According to HISS, interstitial hydrogen close to the interface between Si3N4 and GaN(1-100) (distance to interface 2 = 1.3 Å, in a-Si3N4, CN(N) = 1 at q = +1, CN(Si) = 1 at q = -1) (remark: one site in one model; the H stays a proton, with its electrons on the stack's own atoms; its depth differs with its charge; the same calculation in HSE06 missed its lab check) has an effective correlation energy U (charge 0) of -2.88 eV.
According to DFT (r2SCAN), a near-interface O vacancy in the nitrided SiO2/4H-SiC system on the polar (0001) and (000-1) faces (Si-face 4H-SiC(0001) with nitrided SiO2, site bonded to 2 Si in the amorphous SiO2, 2.0 Å from interface 1) (remark: one site in one model; the carrier is trapped on other atoms nearby; its rebonding leaves an atom further out short of a bond; the same calculation in HSE06 missed its lab check) has an effective correlation energy U (charge +1) of 1.02 eV.
At the DFT (r2SCAN) level, O_i near the m-HfO2(001)/a-SiO2 interface (5.1 Å into the monoclinic HfO2 from interface 2, bonded to 3 Hf + 1 O at charge +2, bonded to 3 Hf at charge -2) (remark: one site in one model; the defect moves or rebonds away from this site; the same calculation in HSE06 missed its lab check) shows an effective correlation energy U (charge 0) of 0.93 eV and an effective correlation energy U (charge -1) of -0.22 eV.
According to TASK, an O vacancy near the interface of HfO2 on SiO2 on Si(001) (d = 0.8 Å into a-SiO2 from the second SiO2–HfO2 interface (#3), site coordinated by 2 Hf and 1 Si) (remark: one site in one model; the defect moves or rebonds away from this site; not converged with the cell's size; the same calculation in HSE06 missed its lab check) has an effective correlation energy U (charge +1) of -1.32 eV.
At the r2SCAN+rVV10 level, an O vacancy near the interface of amorphous Al2O3 on monolayer MoS2 (distance to interface 2 = 2.8 Å, in a-Al2O3, Al coordination number 3) (remark: one site in one model; a nearby site is lower; a lower state of another sort isn't counted; includes a wider rearrangement of the stack; a lower structure may be missing; the same calculation in HSE06 missed its lab check) shows an effective correlation energy U (charge +1) of 0.18 eV.
According to HISS, a near-interface arsenic vacancy in the Al2O3/In-terminated InAs(001) stack (d = 2.0 Å from interface 1 on the InAs side, upper InAs (001) face with cation termination contacting Al2O3, 4×In coordination) (remark: one site in one model; a nearby site is lower; a lower state of another sort isn't counted; includes a wider rearrangement of the stack; the defect moves or rebonds away from this site; not converged with the cell's size; the same calculation in HSE06 missed its lab check) has an effective correlation energy U (charge +2) of -0.42 eV.
At the TASK level, oxygen vacancy (V_O) in the vicinity of the SiO2/Si(001) interface (distance to interface 2 = 3.1 Å, in a-SiO2, Si coordination number 2) (remark: one site in one model; the carrier is trapped on other atoms nearby; its rebonding leaves an atom further out short of a bond; the defect moves or rebonds away from this site; the same calculation in HSE06 missed its lab check) shows an effective correlation energy U (charge 0) of 4.18 eV.
At the hybrid DFT (HSE06) level, V_Ga close to the coherent Al0.25Ga0.75N/GaN(0001) heterointerface, Al0.25Ga0.75N strained to GaN (1.6 Å deep on the Al0.25Ga0.75N side of interface 1 with Ga-polar (0001) GaN, 4 N neighbours) (remark: one site in one model; the defect moves or rebonds away from this site; a broken-symmetry spin state; this method missed its lab check) shows an effective correlation energy U (charge +2) of -0.15 eV and an effective correlation energy U (charge +1) of -0.18 eV.
At the TASK level, nitrogen on the oxygen site near the interface of a-SiO2 on a-InGaZnO4 (at a depth of 3.0 Å in amorphous InGaZnO4 from interface 1, with 1 Ga, 1 In and 2 Zn nearest neighbors) (remark: one site in one model; includes a wider rearrangement of the stack; not converged with the cell's size; an unsure charge correction; its depth differs with its charge; the same calculation in HSE06 missed its lab check) shows an effective correlation energy U (charge +4) of -0.56 eV, an effective correlation energy U (charge +3) of -0.48 eV and an effective correlation energy U (charge +2) of -0.99 eV.
According to HISS, near-interface O interstitial in Al2O3/Si(001) (0.6 Å into the Si from interface 2, the lower (001) face of Si against Al2O3, bonded to 2 Si at charge 0, bonded to 2 Al at charge -2) (remark: one site in one model; not converged with the cell's size; its depth differs with its charge; the same calculation in HSE06 missed its lab check) has an effective correlation energy U (charge -1) of -1.66 eV.
According to hybrid DFT (HSE06), O at an interstitial site in amorphous In-Ga oxide (In:Ga = 1:1 at. ratio) (site whose relaxed q = 0 state is a peroxy group, bonds in Å: first O to Ga 1.90, In 2.18 and In 2.53, second O to In 2.13 and 2.43) (remark: a learned potential made the glass; not checked against measurements, and a related check on crystals missed; a single hole may be bound too weakly; one site in one model; a lower form of another sort isn't counted) has an effective correlation energy U of -0.86 eV.
At the DD-PBE0 level, interstitial oxygen in amorphous indium gallium zinc oxide (In:Ga:Zn = 1:1:2) (site whose relaxed q = 0 state is a peroxy group, bonds in Å: first O to Ga 1.93 and Zn 2.04, second O to Ga 1.89 and Zn 1.97) (remark: a learned potential made the glass; not checked against measurements, and a related check on crystals missed; a single hole may be bound too weakly; one site in one model; includes a lasting rearrangement of the glass) shows an effective correlation energy U of -0.58 eV.
According to TASK, a Ge vacancy near the interface of HfO2/SiO2 on Si0.5Ge0.5(001) strained to Si (1.7 Å into the Si0.5Ge0.5 from interface 1, the upper (001) face of Si0.5Ge0.5 against SiO2, at a site bonded to 4 Si) (remark: one site in one model; a nearby site is lower; a lower state of another sort isn't counted; includes a wider rearrangement of the stack; not converged with the cell's size; the same calculation in HSE06 missed its lab check) has an effective correlation energy U (charge -1) of 0.56 eV.
At the HISS level, V_P close to the coherent In0.5Ga0.5P/GaAs(001) heterointerface, In0.5Ga0.5P strained to GaAs (3.5 Å from interface 1 on the In0.5Ga0.5P side, at a site with 2 Ga and 2 In nearest neighbours) (remark: one site in one model; the same calculation in HSE06 missed its lab check) shows an effective correlation energy U (charge 0) of 0.16 eV.
At the hybrid DFT (HSE06) level, oxygen interstitial (O_i) in low-density amorphous InGaZnO4, density 5.53 g/cc (site whose relaxed q = 0 state is a peroxy group, bonds in Å: first O to Ga 1.87 and Zn 1.95, second O to Zn 1.96 and 2.19) (remark: a learned potential made the glass; not checked against measurements, and a related check on crystals missed; a single hole may be bound too weakly; one site in one model; includes a lasting rearrangement of the glass) shows an effective correlation energy U of -0.09 eV.
According to hybrid DFT (HSE06), interstitial-type O defect near the boundary of non-crystalline Al2O3 on non-crystalline InGa3Zn2O8 (1.9 Å into the amorphous InGa3Zn2O8 from interface 1, bonded to 2 Ga + 1 Zn at charge +1, bonded to 1 Ga + 1 In + 1 Zn at charge -2) (remark: one site in one model; the defect moves or rebonds away from this site; its depth differs with its charge; this method missed its lab check) has an effective correlation energy U (charge 0) of 0.93 eV.
According to TASK, S on Si's site near the interface of pseudomorphic Si0.75Ge0.25 on Si(001) (2.1 Å inside the Si0.75Ge0.25 layer from interface no. 1, 4-fold Si coordination) (remark: one site in one model; the same calculation in HSE06 missed its lab check) has an effective correlation energy U (charge +1) of 0.58 eV.
According to HISS, an Al-vacancy defect near the interface of pseudomorphically strained Al0.5Ga0.5N on GaN(0001) (interface 2: N-polar GaN(000-1) in contact with Al0.5Ga0.5N, site 6.0 Å into Al0.5Ga0.5N with 4 N neighbours) (remark: one site in one model; the defect moves or rebonds away from this site; not converged with the cell's size; the same calculation in HSE06 missed its lab check) has an effective correlation energy U (charge +3) of 0.94 eV.
According to DFT (r2SCAN), a vacant C site near the interface of Al2O3 on 4H-SiC(0001) (1.4 Å deep in 4H-SiC from interface 1, Al2O3 on the (0001) Si face, 4-fold Si-coordinated site) (remark: one site in one model; the defect moves or rebonds away from this site; not converged with the cell's size; the same calculation in HSE06 missed its lab check) has an effective correlation energy U (charge +3) of 0.01 eV and an effective correlation energy U (charge +2) of 1.82 eV.
According to DFT (r2SCAN), interstitial-type O defect near the boundary of non-crystalline HfO2 on non-crystalline InGa3Zn2O8 (in a-HfO2, 0.1 Å from interface 2, nearest neighbours 1 In + 2 O (q = +2) and 2 Ga + 1 In + 1 Zn (q = -2)) (remark: one site in one model; the defect moves or rebonds away from this site; its depth differs with its charge; the same calculation in HSE06 missed its lab check) has an effective correlation energy U (charge +1) of 0.52 eV and an effective correlation energy U (charge 0) of 1.70 eV.
At the HISS level, interstitial-type H defect near the boundary of non-crystalline La2O3 on non-crystalline SiO2 (inside the amorphous La2O3 film, 3.1 Å off interface 1, +1 state bonded to 1 lanthanum and 1 oxygen, -1 state bonded to 3 lanthanum) (remark: one site in one model; the H stays a proton, with its electrons on the stack's own atoms; the same calculation in HSE06 missed its lab check) shows an effective correlation energy U (charge 0) of -1.47 eV.
At the hybrid DFT (HSE06) level, Ga on As's site near the interface of Al2O3 on cation-terminated In0.5Ga0.5As(001) (4.7 Å into the In0.5Ga0.5As from interface 2, the lower cation-terminated (001) face of In0.5Ga0.5As against Al2O3, at a site bonded to 2 Ga + 2 In) (remark: one site in one model; not converged with the cell's size; this method missed its lab check) shows an effective correlation energy U (charge +1) of 0.22 eV, an effective correlation energy U (charge 0) of 0.41 eV and an effective correlation energy U (charge -1) of 0.33 eV.
At the DD-PBE0 level, nitrogen substituting for oxygen in amorphous gallium zinc oxide with Ga:Zn = 1:2 (first shell of the O site before the defect is introduced: Ga at 1.77 Å, Zn at 1.90 and 1.96 Å) (remark: a learned potential made the glass; not checked against measurements, and a related check on crystals missed; a single hole may be bound too weakly; one site in one model) shows an effective correlation energy U of 0.23 eV.